tetragonal Ba2HfO4 (I4/mmm) was studied in a calculation of effective masses (r²SCAN on HSE06's structure, without spin-orbit coupling), where its average effective mass of holes equals 1.80 m₀, its electron DOS mass equals 0.56 m₀, its electron effective mass in the lightest direction equals 0.49 m₀, its electron effective mass in the heaviest direction equals 0.78 m₀, its vertical energy gap from the conduction band edge to the next band up equals 0.23 eV and its density of states effective mass of holes mdh equals 4.96 m₀.
Within r²SCAN+rVV10, averaged at 300 K, CaSn3GeTe5 (Cm) is found to have an average effective mass of holes of 0.12 m₀.
Within r²SCAN+D4, averaged at 300 K, monoclinic BiCd2As3Cl4 (Pm) is found to have an average effective mass of holes of 0.27 m₀.
monoclinic Ba2ThPoO6 (P2_1/c) was studied in r²SCAN, averaged at 300 K, where its average effective mass of holes equals 0.69 m₀.
Within r²SCAN+rVV10, averaged at 300 K, orthorhombic KCuAl2SeS3 (Ama2) is found to have an average effective mass of holes of 0.90 m₀.
tetragonal TlGe2IBr4 (I4/mcm) was studied in r²SCAN, averaged at 300 K, where its average effective mass of holes equals 2.46 m₀.
tetragonal Sr2SiP4 (I-42d) was studied in r²SCAN+rVV10, averaged at 300 K, where its average effective mass of holes equals 1.37 m₀.
Within a calculation of effective masses (r²SCAN on HSE06's structure, without spin-orbit coupling), orthorhombic LiMg3SiAs (Pmm2) is found to have an average effective mass of holes of 0.42 m₀, an electron DOS mass of 0.28 m₀, an electron effective mass in the lightest direction of 0.27 m₀, an electron effective mass in the heaviest direction of 0.34 m₀, a vertical energy gap from the conduction band edge to the next band up of 0.60 eV and a density of states effective mass of holes mdh of 1.37 m₀.
orthorhombic LiGa2SbO6 (Pmn2_1) was studied in r²SCAN, averaged at 300 K, where its average effective mass of holes equals 2.53 m₀.
Within r²SCAN, averaged at 300 K, monoclinic Ba16Re6O37 (C2/m) is found to have an average effective mass of holes of 1.58 m₀.
Within r²SCAN+rVV10, averaged at 300 K, CuAlBr4 (P-42c) is found to have an average effective mass of holes of 4.96 m₀.
Within r²SCAN+rVV10, averaged at 300 K, Na2CuAs (Cmcm) is found to have an average effective mass of holes of 0.61 m₀.
cubic CrSBr (F-43m) was studied in r²SCAN+rVV10, averaged at 300 K, where its average effective mass of holes equals 4.78 m₀.
orthorhombic La2SnS5 (Pbam) was studied in r²SCAN+rVV10, averaged at 300 K, where its average effective mass of holes equals 0.68 m₀.
Within a calculation of effective masses (r²SCAN on HSE06+D3's structure, without spin-orbit coupling), orthorhombic HfSiTe4 (Cmc2_1) is found to have an average effective mass of holes of 0.60 m₀, an electron DOS mass of 0.85 m₀, an electron effective mass in the lightest direction of 0.35 m₀, an electron effective mass in the heaviest direction of 0.68 m₀, a vertical energy gap from the conduction band edge to the next band up of 0.25 eV and a density of states effective mass of holes mdh of 0.74 m₀.
monoclinic CuZnSn3P5 (C2) was studied in r²SCAN+rVV10, averaged at 300 K, where its average effective mass of holes equals 0.39 m₀.
Cs2BiCuBr6 (Fm-3m) was studied in r²SCAN+rVV10, averaged at 300 K, where its average effective mass of holes equals 0.48 m₀.
Within r²SCAN+rVV10, averaged at 300 K, trigonal SrMg5SbAs3 (P3m1) is found to have an average effective mass of holes of 0.77 m₀.
Within r²SCAN, averaged at 300 K, SrCdSn2O6 (R3) is found to have an average effective mass of holes of 4.42 m₀.
Within a calculation of effective masses (r²SCAN on HSE06+D3's structure, without spin-orbit coupling), Hf2N2IBr (Pmm2) is found to have an average effective mass of holes of 0.51 m₀, an electron DOS mass of 1.33 m₀, an electron effective mass in the lightest direction of 0.30 m₀, a vertical energy gap from the conduction band edge to the next band up of 1.26 eV, a density of states effective mass of holes mdh of 1.43 m₀ and a lowest hole effective mass in any crystal direction of 0.18 m₀.
orthorhombic CuHgSI (Pmc2_1) was studied in r²SCAN+D4, averaged at 300 K, where its average effective mass of holes equals 1.06 m₀.
NaMg3SiAs (P4/nmm) was studied in a calculation of effective masses (r²SCAN on HSE06's structure, without spin-orbit coupling), where its average effective mass of holes equals 0.50 m₀, its electron DOS mass equals 0.61 m₀, its electron effective mass in the lightest direction equals 0.28 m₀, its electron effective mass in the heaviest direction equals 3.96 m₀, its vertical energy gap from the conduction band edge to the next band up equals 0.43 eV and its density of states effective mass of holes mdh equals 2.54 m₀.
Within r²SCAN, averaged at 300 K, Bi2WO6 (Pca21) is found to have an average effective mass of holes of 4.34 m₀.
Within r²SCAN+rVV10, averaged at 300 K, delafossite CuTaN2 is found to have an average effective mass of holes of 0.39 m₀.
rhombohedral InNbO3 (R-3) was studied in r²SCAN, averaged at 300 K, where its average effective mass of holes equals 0.57 m₀.
Within r²SCAN+rVV10, averaged at 300 K, orthorhombic PbBr2 is found to have an average effective mass of holes of 1.01 m₀.
monoclinic NbSe2IBr (Cm) was studied in r²SCAN+rVV10, averaged at 300 K, where its average effective mass of holes equals 1.94 m₀.
rhombohedral K3Ag3As2 (R-3m) was studied in a calculation of effective masses (r²SCAN on HSE06's structure, without spin-orbit coupling), where its average effective mass of holes equals 1.06 m₀, its electron DOS mass equals 0.53 m₀, its electron effective mass in the lightest direction equals 0.24 m₀, its electron effective mass in the heaviest direction equals 2.29 m₀, its vertical energy gap from the conduction band edge to the next band up equals 1.00 eV and its density of states effective mass of holes mdh equals 1.76 m₀.
Within r²SCAN, averaged at 300 K, sulvanite-type Cu3VSe4 is found to have an average effective mass of holes of 0.76 m₀.
Within r²SCAN, averaged at 300 K, orthorhombic SnO (Iba2) is found to have an average effective mass of holes of 0.91 m₀.
Within r²SCAN+D4, averaged at 300 K, tetragonal LuOI (P4/nmm) is found to have an average effective mass of holes of 0.67 m₀.
Within a calculation of effective masses (r²SCAN on HSE06's structure, without spin-orbit coupling), tetragonal Mg6SbAsN2 (P4/mmm) is found to have an average effective mass of holes of 0.44 m₀, an electron DOS mass of 0.46 m₀, an electron effective mass in the heaviest direction of 0.28 m₀, a vertical energy gap from the conduction band edge to the next band up of 1.25 eV, a density of states effective mass of holes mdh of 0.96 m₀ and a lowest hole effective mass in any crystal direction of 0.36 m₀.